First-principles data

SevenNet-l3i5+D3(BJ) (machine-learned potential) predicts that AlGaS2 (space group No. 8) has a bulk modulus K of 41 GPa.

LDA gives Ti3Cu (space group No. 221) (-0.5% isotropic strain within the (110) plane) a D(E) averaged from about 0.2 eV below to about 0.2 eV above EF of 1.644 states/eV per atom, an average Fermi velocity of 1.712 10⁵ m/s, an E_strain of 0.086 meV/atom and a mean biaxial stress (tension positive) of -0.374 GPa.

PET-OMat-S (machine-learned potential) gives TaPt6Sn (space group No. 123) an atomic volume of 16 Å^3/atom.

rev-vdW-DF2 predicts that Ge2MnTe4 (space group R-3m) (+1.5% biaxial strain in the (0001) plane, other dimensions held) has a net magnetization of 0.5 μB per atom.

r²SCAN+rVV10 predicts that MnAlCl6 (space group C2/m) has a net magnetization of 0.5 μB per atom.

MS2 predicts that LuAg7O12 (space group No. 204) has a D(E) averaged from about 0.4 eV below to about 0.4 eV above EF of 0.315 states/eV per atom.

r²SCANh predicts that trirutile Ta2VO6 (+1% isotropic strain within the (100) plane) (remark: not the ground state) has a net magnetization of 0.3 μB per atom.

r²SCAN+rVV10 gives B4N2PSb (space group No. 8) (-3% isotropic strain within the (100) plane) (remark: doubtful) an E_strain of 26.06 meV/atom.